DFT results

According to DFT-r2SCAN, the (211) surface of cubic WRbO3 (space group Pm-3m) (remark: on (211), next to O and Rb) has an Ea(H2(g) dissociative adsorption, r2SCAN) of 0.66 eV and a TS energy for H2 bond scission calculated with the r2SCAN meta-GGA of 0.66 eV.

At the DFT-r2SCAN level, the (010) surface of LuGe (space group Cmcm) (remark: on (010), next to Lu) shows an Ea(H2(g) dissociative adsorption, r2SCAN) of 0.29 eV, a DFT-r2SCAN reaction barrier for H2 dissociation from the adsorbed molecular precursor of 0.49 eV, a TS energy for H2 bond scission calculated with the r2SCAN meta-GGA of 0.29 eV and a H2 dissociated-state energy with the fragments next to each other (r2SCAN meta-GGA) of -0.67 eV.

According to DFT-r2SCAN, the (001) surface of monoclinic Nb24As17S10 (space group Cm) (remark: on (001), next to S) has an Ea(H2(g) dissociative adsorption, r2SCAN) of 2.21 eV, a H2 dissociated-state energy with the fragments next to each other (r2SCAN meta-GGA) of 1.74 eV and a TS energy for H2 bond scission calculated with the r2SCAN meta-GGA of 2.21 eV.

At the DFT-r2SCAN level, the (021) surface of orthorhombic HfGe2 (space group Cmcm) (remark: on (021), next to Ge and Hf) shows an Ea(H2(g) dissociative adsorption, r2SCAN) of 0.32 eV, a DFT-r2SCAN reaction barrier for H2 dissociation from the adsorbed molecular precursor of 0.42 eV, a TS energy for H2 bond scission calculated with the r2SCAN meta-GGA of 0.32 eV and a H2 dissociated-state energy with the fragments next to each other (r2SCAN meta-GGA) of -0.11 eV.

At the DFT-r2SCAN level, the (20-1) surface of Ag2Te2Se (space group R-3m) (remark: on (20−1), nearest to Se and Te) shows an Ea(H2(g) dissociative adsorption, r2SCAN) of 0.64 eV and a TS energy for H2 bond scission calculated with the r2SCAN meta-GGA of 0.64 eV.

At the DFT-r2SCAN level, the (11-20) surface of trigonal Ni2MgSi2 (space group P-3m1) (remark: on (11−20), nearest to Ni) shows an Ea(H2(g) dissociative adsorption, r2SCAN) of 0.23 eV.

According to DFT-r2SCAN, the (001) surface of tetragonal Pb2Cu5Hf8 (space group P4/mmm) (remark: on (001), next to Pb) has an Ea(H2(g) dissociative adsorption, r2SCAN) of 1.67 eV, a H2 dissociated-state energy with the fragments next to each other (r2SCAN meta-GGA) of 1.36 eV and a TS energy for H2 bond scission calculated with the r2SCAN meta-GGA of 1.67 eV.

According to DFT-r2SCAN, the (110) surface of Pd3As (space group I-4) (remark: on (110), next to Pd) has an Ea(H2(g) dissociative adsorption, r2SCAN) of 0.03 eV, a DFT-r2SCAN reaction barrier for H2 dissociation from the adsorbed molecular precursor of 0.23 eV, a TS energy for H2 bond scission calculated with the r2SCAN meta-GGA of 0.03 eV and a H2 dissociated-state energy with the fragments next to each other (r2SCAN meta-GGA) of -0.39 eV.

According to DFT-r2SCAN, the (0001) surface of Ti4Hg2C2N (space group P-3m1) (remark: on (0001), next to Hg) has an Ea(H2(g) dissociative adsorption, r2SCAN) of 1.14 eV, a TS energy for H2 bond scission calculated with the r2SCAN meta-GGA of 1.14 eV and a H2 dissociated-state energy with the fragments next to each other (r2SCAN meta-GGA) of 0.65 eV.

According to DFT-r2SCAN, the (110) surface of tetragonal Al8Mn3ZnO16 (space group P-4m2) (remark: on (110), next to Al and O) has an Ea(H2(g) dissociative adsorption, r2SCAN) of 0.76 eV and a TS energy for H2 bond scission calculated with the r2SCAN meta-GGA of 0.76 eV.

At the DFT-r2SCAN level, the (11-26) surface of rhombohedral AlGa6Zn2Ni9 (space group R-3) (remark: on (11−26), nearest to Ni) shows an Ea(H2(g) dissociative adsorption, r2SCAN) of 0.09 eV.

According to DFT-r2SCAN, the (001) surface of tetragonal BiTaTi (space group P4/nmm) (remark: on (001), next to Bi and Ti) has an Ea(H2(g) dissociative adsorption, r2SCAN) of 1.82 eV and a TS energy for H2 bond scission calculated with the r2SCAN meta-GGA of 1.82 eV.

According to DFT-r2SCAN, the (110) surface of cubic SnGa3Co4 (space group Im-3m) (remark: on the CoGa side of (110), with the saddle 0.32 eV below the gas) has an Ea(H2(g) dissociative adsorption, r2SCAN) of 0 eV.

According to DFT-r2SCAN, the (001) surface of AlZr3Si2Se3 (space group Pmmn) (remark: on (001), nearest to Se and Zr) has an Ea(H2(g) dissociative adsorption, r2SCAN) of 1.91 eV, a TS energy for H2 bond scission calculated with the r2SCAN meta-GGA of 1.91 eV and a H2 dissociated-state energy with the fragments next to each other (r2SCAN meta-GGA) of 1.66 eV.

According to DFT-r2SCAN, the (001) surface of CsTa9W4GaBi4 (space group P2/m) (remark: on the second side of (001), next to Bi and Cs) has an Ea(H2(g) dissociative adsorption, r2SCAN) of 1.52 eV, a H2 dissociated-state energy with the fragments next to each other (r2SCAN meta-GGA) of 0.73 eV and a TS energy for H2 bond scission calculated with the r2SCAN meta-GGA of 1.52 eV.

At the DFT-r2SCAN level, the (110) surface of VCoSn4 (space group P4/nbm) (remark: on the second side of (110), nearest to V) shows an Ea(H2(g) dissociative adsorption, r2SCAN) of 0.04 eV.

At the DFT-r2SCAN level, the (01-14) surface of trigonal La3GeTe2 (space group P-3m1) (remark: on (01−14), next to Ge and La) shows an Ea(H2(g) dissociative adsorption, r2SCAN) of 0.19 eV, a DFT-r2SCAN reaction barrier for H2 dissociation from the adsorbed molecular precursor of 0.33 eV, a TS energy for H2 bond scission calculated with the r2SCAN meta-GGA of 0.19 eV and a H2 dissociated-state energy with the fragments next to each other (r2SCAN meta-GGA) of -0.11 eV.

According to DFT-r2SCAN, the (110) surface of cubic BiNiLi (space group F-43m) (remark: on (110), with the saddle 0.39 eV below the gas) has an Ea(H2(g) dissociative adsorption, r2SCAN) of 0 eV.

According to DFT-r2SCAN, the (013) surface of orthorhombic ZnBa2S3 (space group Pnma) (remark: on (013), next to S and Zn) has an Ea(H2(g) dissociative adsorption, r2SCAN) of 1.04 eV, a DFT-r2SCAN reaction barrier for H2 dissociation from the adsorbed molecular precursor of 1.12 eV, a TS energy for H2 bond scission calculated with the r2SCAN meta-GGA of 1.04 eV and a H2 dissociated-state energy with the fragments next to each other (r2SCAN meta-GGA) of 0.72 eV.

According to DFT-r2SCAN, the (10-2) surface of triclinic Cr5Mn2SbO12 (space group P-1) (remark: on (10−2), next to Mn and O) has an Ea(H2(g) dissociative adsorption, r2SCAN) of 0.58 eV and a H2 dissociated-state energy with the fragments next to each other (r2SCAN meta-GGA) of 0.22 eV.

According to DFT-r2SCAN, the (001) surface of CuNbO3 (space group C2/m) (remark: on (001), with the saddle 0.09 eV below the gas) has an Ea(H2(g) dissociative adsorption, r2SCAN) of 0 eV.

According to DFT-r2SCAN, the (100) surface of orthorhombic Ta2PbS4 (space group Pmc21) (remark: on (100), nearest to Pb and S) has an Ea(H2(g) dissociative adsorption, r2SCAN) of 1.13 eV and a TS energy for H2 bond scission calculated with the r2SCAN meta-GGA of 1.13 eV.

According to DFT-r2SCAN, the (001) surface of tetragonal TaGeSb (space group P4/nmm) (remark: on (001), next to Sb and Ta) has an Ea(H2(g) dissociative adsorption, r2SCAN) of 0.85 eV, a TS energy for H2 bond scission calculated with the r2SCAN meta-GGA of 0.85 eV and a H2 dissociated-state energy with the fragments next to each other (r2SCAN meta-GGA) of 0.54 eV.

At the DFT-r2SCAN level, the (001) surface of tetragonal Hg3Re4Nb4Ti4 (space group I4/mmm) (remark: on (001), nearest to Hg) shows an Ea(H2(g) dissociative adsorption, r2SCAN) of 1.39 eV and a TS energy for H2 bond scission calculated with the r2SCAN meta-GGA of 1.39 eV.

At the the study of a molecule's splitting in DFT (r2SCAN, on a path from the gas that only a learned potential relaxed) level, the (11-2) surface of monoclinic Ca4CN4 (space group P2/m) (remark: on (11−2)) shows an Ea(H2(g) dissociative adsorption, r2SCAN) of 0 eV.

At the DFT-r2SCAN level, the (111) surface of Sr2SnO4 (space group Pbam) (remark: on (111), with the saddle 0.02 eV below the gas) shows an Ea(H2(g) dissociative adsorption, r2SCAN) of 0 eV.

According to the study of a molecule's splitting in DFT (r2SCAN, on a path from the gas that only a learned potential relaxed), the (001) surface of orthorhombic AlReGe (space group Cmcm) (remark: on (001)) has an Ea(H2(g) dissociative adsorption, r2SCAN) of 0 eV.

At the DFT-r2SCAN level, the (0001) surface of rhombohedral In2Zr3N2 (space group R-3m) (remark: on (0001), next to In) shows an Ea(H2(g) dissociative adsorption, r2SCAN) of 1.09 eV, a TS energy for H2 bond scission calculated with the r2SCAN meta-GGA of 1.09 eV and a H2 dissociated-state energy with the fragments next to each other (r2SCAN meta-GGA) of 0.27 eV.

According to DFT-r2SCAN, the (100) surface of tetragonal Al3ZnCu2PdRh (space group P4/nmm) (remark: on (100), nearest to Rh) has an Ea(H2(g) dissociative adsorption, r2SCAN) of 0.12 eV.

According to DFT-r2SCAN, the (011) surface of monoclinic CuNi3Ge4 (space group Pm) (remark: on the first side of (011), next to Ni) has an Ea(H2(g) dissociative adsorption, r2SCAN) of 0.24 eV and a TS energy for H2 bond scission calculated with the r2SCAN meta-GGA of 0.24 eV.

At the DFT-r2SCAN level, the (110) surface of cubic In7ZnPd6Rh2 (space group Fd-3m) (remark: on the RhPd3ZnIn3 side of (110), with the saddle 0.42 eV below the gas) shows an Ea(H2(g) dissociative adsorption, r2SCAN) of 0 eV.

According to DFT-r2SCAN, the (001) surface of tetragonal ZrSiSe (space group I4/mmm) (remark: on (001), next to Se and Zr) has an Ea(H2(g) dissociative adsorption, r2SCAN) of 2.16 eV, a H2 dissociated-state energy with the fragments next to each other (r2SCAN meta-GGA) of 1.91 eV and a TS energy for H2 bond scission calculated with the r2SCAN meta-GGA of 2.16 eV.